crystal & case & method & remark & shift of the top interface's electron barrier from the stoichiometric interface's [eV] \\
\hline
W/o-Hf0.5Zr0.5O2/W stack in short circuit ((001)-oriented Pca2_1 film, (110)-oriented metal) & 8 cation planes thick, ordered alloy, bcc W strained to fit the film, abrupt single-domain model, polarization counted from cubic fluorite, with 1/2 O removed for each outermost cation at its top interface, polarized toward the top interface & TASK on r2SCAN+rVV10 geometries & not checked against measurements & -0.95 \\
Mo/o-Hf0.5Zr0.5O2/Mo stack in short circuit ((001)-oriented Pca2_1 film, (110)-oriented metal) & film thickness 8 cation layers, ordered cations, bcc Mo constrained to the film's in-plane lattice, abrupt junctions, one domain, P vs. cubic fluorite, top interface fully Al-substituted in its last cation plane and deficient by 1/2 O per cation of that plane, P towards the substituted interface & RPBE on r2SCAN+rVV10 geometries & not checked against measurements & -0.39 \\